Computed values

We ran DSH on Ge replacing O (1-fold site) in tetragonal PbTiO₃ (1 in 18) and found that its theoretical widest DOS gap near the Fermi level EF is 1.287 eV, its theoretical energy separation between the highest filled and lowest empty states is 1.287 eV, its total spin moment ms of the cell is 2 Bohr magnetons and its maximum local spin moment is 0.521 Bohr magnetons.

When ordered LiBa₀.₅Sr₀.₅Sb [P-3m1, trigonal] is calculated with DFT-PBEsol, the enthalpy of formation is -0.97 eV per atom.

When WS2O [P6/mmm] is calculated with DFT (r2SCAN), the enthalpy of formation is -0.83 eV per atom.

When a (111)-oriented surface of Te [Pm-3m, cubic] (9.1 Å film) is calculated with hybrid DFT (HSE06), the theoretical band gap is 0.00 eV. In the lab, bulk Te (hexagonal, P3121) shows a band gap of 0.33 eV.

When Ru₃Ir₂Co [P-3m1, trigonal] is calculated with DFT-PBEsol, the enthalpy of formation is 0.08 eV per atom.

We ran DFT (LDA) on a neutral Zn vacancy in MgZn₂O₃ [P-3m1, trigonal] (24-atom cell) and found that its total spin moment ms of the cell is 1.961 Bohr magnetons and its maximum local spin moment is 0.176 Bohr magnetons.

We ran N12 on As replacing Se (site 4 of 4) in Mg₃Pb₄S₃Se₄ [Cm, monoclinic] (1 in 12) (remark: doubtful: the moment doesn't fit the electron count, so bands are partly filled on this k-mesh) and found that its theoretical widest DOS gap near the Fermi level EF is 0.348 eV and its theoretical energy separation between the highest filled and lowest empty states is 0.000 eV.

When Sc₃GaO [Pm-3m, cubic] is calculated with DFT (r2SCAN), the electronic DOS in a window of about ±0.4 eV centered on the Fermi energy is 0.633 states/eV per atom.

When Sn replacing Ga (site 1 of 3) in InGa₅P₄As₂ [C222, orthorhombic] (1 in 10) is calculated with vdW-DF2 (remark: doubtful: it includes the strain energy of another functional's geometry), the energy of substitution is 1.36 eV.

We ran HSE06+D3(BJ) on a sheet of SbSe2 [P-3m1] (3 layers) and found that its work function φ is 5.48 eV.

When a neutral Pt vacancy (site 2 of 5) in VCoPt₁₄ [P4/mmm, tetragonal] (32-atom cell) is calculated with PBEsol+DMFT, the largest long-lived d-shell local moment in the paramagnetic state is 1.702 Bohr magnetons and the largest equal-time local magnetic moment of any d shell is 1.959 Bohr magnetons.

When Cd replacing Cu (next to 6 Ag and 6 Cu) in Ag₂Cu₃ [P4₂/m, tetragonal] (1 in 18) is calculated with HISS, the electronic DOS in a window of about ±0.4 eV centered on the Fermi energy is 0.225 states/eV per atom.

When a (100) film of Ta2WMo6 (about 12 Å thick (on the ordered crystal's own axes), with Ti for the outermost Mo) is calculated with hybrid DFT (HSE06), the work function φ is 3.66 eV.

We ran hybrid DFT (HSE06) on RhPt₂ [I4₁/amd, tetragonal] and found that its theoretical band gap is 0.00 eV.

When ordered ZrNBr₀.₅I₀.₅ [Pmm2, orthorhombic] is calculated with r2SCAN+D3(BJ), the V/N is 22.9 Å^3/atom.

When Sc₂Mn₂FeCo₃C₂ [Fmmm, orthorhombic] is calculated with DFT (r2SCAN), the net magnetic moment μ is 0.73 μB/atom.